First-principles data

DD-PBE0 on HSE06 geometries gives a Mg–Hf defect pair (Mg_Al–Hf_Al) in θ-alumina [C2/m, No. 12] (charge +1, spin 1/2, on the Al site with 6 O at a mean 1.93 Å and the Al site with 6 O at a mean 1.93 Å, about C1 symmetry, nucleus: Al with 6 O at 1.87 to 1.96 Å, 1.96 Å from the atom with the most spin) (remark: HSE06, which gave the structure, may spread the hole too far) an e²qQ/h of ²⁷Al of 4.43 MHz and an atomic spin population (Voronoi partitioning) of -0.006 electrons.
HSE gives a Mo atom occupying an Al lattice site in 2H-aluminum nitride (charge +2, spin 1/2, about Cs symmetry, nucleus: Al with 4 N at 1.85 to 1.95 Å, 3.17 Å from the atom with the most spin, mean of 2 alike) an e²qQ/h of ²⁷Al of 8.40 MHz, an asymmetry parameter η of 0.49, an atomic spin population (Voronoi partitioning) of 0.006 electrons, a PAW-sphere s spin population of the atom of 0.002 electrons, a p-orbital spin population in the atom's PAW sphere of 0.003 electrons and a d contribution to the site's PAW-sphere spin magnetisation of 0.001 electrons.